Simulation summary

The Nb_Hf–Y_Hf pair in m-hafnium oxide (charge -1, spin 1/2, about C1 symmetry, nucleus: O with 3 Hf at 2.10 to 2.28 Å and 1 Nb at 2.22 Å, 2.22 Å from the atom with the most spin) was studied in HSE06 hybrid DFT, where its principal ¹⁷O hyperfine value (smallest in size) equals 2.90 MHz, its principal ¹⁷O hyperfine value (middle in size) equals 4.57 MHz, its principal ¹⁷O hyperfine value (largest in size) equals -6.09 MHz and its core-polarization part of the isotropic ¹⁷O hyperfine coupling equals 1.21 MHz.
A Ni_Si center in disilicon dinitride oxide (Cmc21, No. 36) (charge +1, spin 5/2, about C1 symmetry, nucleus: O with 1 Si at 1.61 Å and 1 Ni at 1.75 Å, 1.75 Å from the atom with the most spin) was studied in HSE06 hybrid DFT, where its principal ¹⁷O hyperfine value (smallest in size) equals -10.3 MHz, its principal ¹⁷O hyperfine value (middle in size) equals -12.7 MHz, its principal ¹⁷O hyperfine value (largest in size) equals -20.2 MHz and its core-polarization part of the isotropic ¹⁷O hyperfine coupling equals 7.42 MHz.
The Mg_Al–Mg_Al pair in corundum (alumina) (charge 0, spin 1, about Ci symmetry, nucleus: O with 4 Al at 1.85 to 2.00 Å, 2.62 Å from the atom with the most spin, mean of 2 alike) was studied in HSE06 hybrid DFT, where its principal ¹⁷O hyperfine value (smallest in size) equals 1.89 MHz, its principal ¹⁷O hyperfine value (middle in size) equals 1.95 MHz, its principal ¹⁷O hyperfine value (largest in size) equals -5.95 MHz and its core-polarization part of the isotropic ¹⁷O hyperfine coupling equals 2.01 MHz.
The Ti_Ga–V_Ga pair in β-gallium oxide (charge +1, spin 1/2, on the Ga site with 4 O at a mean 1.84 Å and the Ga site with 4 O at a mean 1.84 Å, about C2 symmetry, nucleus: O with 4 Ga at 1.88 to 2.09 Å, 2.79 Å from the atom with the most spin, mean of 2 alike) was studied in HSE06 hybrid DFT (remark: the ground state is unsure; may be spin-contaminated), where its principal ¹⁷O hyperfine value (smallest in size) equals 0.88 MHz, its principal ¹⁷O hyperfine value (middle in size) equals 0.93 MHz, its principal ¹⁷O hyperfine value (largest in size) equals -10.5 MHz and its core-polarization part of the isotropic ¹⁷O hyperfine coupling equals 2.91 MHz.
Within HSE06 hybrid DFT, Al on Ge's site next to Hf on Ge's site in α-quartz GeO2 (P3121) (charge 0, spin 1/2, about C1 symmetry, nucleus: O with 1 Al at 1.81 Å and 1 Hf at 2.03 Å, with the most spin) (remark: HSE06, which gave the structure, may spread the hole too far) is found to have a principal ¹⁷O hyperfine value (smallest in size) of 62.1 MHz, a principal ¹⁷O hyperfine value (middle in size) of 63.3 MHz, a principal ¹⁷O hyperfine value (largest in size) of -253 MHz and a core-polarization part of the isotropic ¹⁷O hyperfine coupling of 88.9 MHz.
Within HSE06 hybrid DFT, a Ni_Sn center in tetragonal rutile tin dioxide (charge +1, spin 1/2, about C2v symmetry, nucleus: O with 1 Ni at 1.91 Å and 2 Sn at 2.09 to 2.11 Å, 2.66 Å from the atom with the most spin, mean of 4 alike) is found to have a principal ¹⁷O hyperfine value (smallest in size) of 1.55 MHz, a principal ¹⁷O hyperfine value (middle in size) of 2.66 MHz, a principal ¹⁷O hyperfine value (largest in size) of -12.7 MHz and a core-polarization part of the isotropic ¹⁷O hyperfine coupling of 3.46 MHz.
The Al_Ti–F_O pair in rutile titanium dioxide (charge -1, spin 1/2, about C1 symmetry, nucleus: O with 3 Ti at 1.88 to 2.04 Å, 2.04 Å from the atom with the most spin, mean of 2 alike) was studied in HSE06 hybrid DFT, where its principal ¹⁷O hyperfine value (smallest in size) equals 0.57 MHz, its principal ¹⁷O hyperfine value (middle in size) equals 7.01 MHz, its principal ¹⁷O hyperfine value (largest in size) equals 8.03 MHz and its core-polarization part of the isotropic ¹⁷O hyperfine coupling equals -0.87 MHz.
The Ge_In–Zn_In pair in bixbyite indium oxide (Ia-3, No. 206) (charge +1, spin 1/2, on the In site with 6 O at a mean 2.18 Å and the In site with 6 O at a mean 2.19 Å, about C1 symmetry, nucleus: O with 1 Zn at 2.04 Å and 3 In at 2.24 to 2.27 Å, 2.61 Å from the atom with the most spin) was studied in HSE06 hybrid DFT (remark: a lower, rearranged state exists), where its principal ¹⁷O hyperfine value (smallest in size) equals -2.76 MHz, its principal ¹⁷O hyperfine value (middle in size) equals -2.88 MHz, its principal ¹⁷O hyperfine value (largest in size) equals -104 MHz and its core-polarization part of the isotropic ¹⁷O hyperfine coupling equals 29.7 MHz.
The N_O–Sc_Hf pair in HZO (Pc, No. 7) (polar orthorhombic phase, Hf and Zr in alternate (001) planes, charge +3, spin 1/2, on the O site with 2 Hf and 1 Zr at a mean 2.11 Å, about C1 symmetry, nucleus: O with 1 N at 1.35 Å, 1 Sc at 2.25 Å and 2 Zr at 2.31 to 2.45 Å, 1.35 Å from the atom with the most spin) was studied in HSE06 hybrid DFT, where its principal ¹⁷O hyperfine value (smallest in size) equals 7.62 MHz, its principal ¹⁷O hyperfine value (middle in size) equals 9.83 MHz, its principal ¹⁷O hyperfine value (largest in size) equals -71.6 MHz and its core-polarization part of the isotropic ¹⁷O hyperfine coupling equals 19.9 MHz.
An In_Zr center in m-zirconia (charge 0, spin 1/2, about C1 symmetry, nucleus: O with 2 Zr at 2.09 to 2.13 Å and 1 O at 2.33 Å, with the most spin) was studied in HSE06 hybrid DFT (remark: a lower, rearranged state exists), where its principal ¹⁷O hyperfine value (smallest in size) equals 53.4 MHz, its principal ¹⁷O hyperfine value (middle in size) equals 55.0 MHz, its principal ¹⁷O hyperfine value (largest in size) equals -249 MHz and its core-polarization part of the isotropic ¹⁷O hyperfine coupling equals 87.0 MHz.
Within HSE06 hybrid DFT, a Fe_La center in A-type lanthanum oxide (charge +1, spin 3, about Cs symmetry, nucleus: O with 1 Fe at 1.91 Å and 3 La at 2.50 to 2.62 Å, 1.91 Å from the atom with the most spin) is found to have a principal ¹⁷O hyperfine value (smallest in size) of -6.83 MHz, a principal ¹⁷O hyperfine value (middle in size) of -6.85 MHz, a principal ¹⁷O hyperfine value (largest in size) of -9.78 MHz and a core-polarization part of the isotropic ¹⁷O hyperfine coupling of 4.12 MHz.
Hf on Mg's site in MgO (Fm-3m) (charge +1, spin 1/2, about D4h symmetry, nucleus: O with 5 Mg at 2.07 to 2.14 Å and 1 Hf at 2.17 Å, 2.17 Å from the atom with the most spin, mean of 4 alike) was studied in HSE06 hybrid DFT, where its principal ¹⁷O hyperfine value (smallest in size) equals 6.51 MHz, its principal ¹⁷O hyperfine value (middle in size) equals 7.53 MHz, its principal ¹⁷O hyperfine value (largest in size) equals -14.8 MHz and its core-polarization part of the isotropic ¹⁷O hyperfine coupling equals 4.03 MHz.
P on Si's site next to a vacancy of Zr in ZrSiO4 (I41/amd) (charge 0, spin 1/2, about C1 symmetry, nucleus: O with 1 Si at 1.61 Å and 2 Zr at 2.15 to 2.28 Å, 2.75 Å from the atom with the most spin) was studied in HSE06 hybrid DFT (remark: this charge is never the stable one), where its principal ¹⁷O hyperfine value (smallest in size) equals 2.68 MHz, its principal ¹⁷O hyperfine value (middle in size) equals 2.84 MHz, its principal ¹⁷O hyperfine value (largest in size) equals -9.56 MHz and its core-polarization part of the isotropic ¹⁷O hyperfine coupling equals 3.17 MHz.
Within HSE06 hybrid DFT, the Si_Hf–V_O pair in zircon-type hafnium silicate (charge -1, spin 1/2, about C1 symmetry, nucleus: O with 1 Si at 1.60 Å and 1 Hf at 2.06 Å, 2.42 Å from the atom with the most spin) is found to have a principal ¹⁷O hyperfine value (smallest in size) of -26.4 MHz, a principal ¹⁷O hyperfine value (middle in size) of -26.5 MHz, a principal ¹⁷O hyperfine value (largest in size) of -41.3 MHz and a core-polarization part of the isotropic ¹⁷O hyperfine coupling of 3.29 MHz.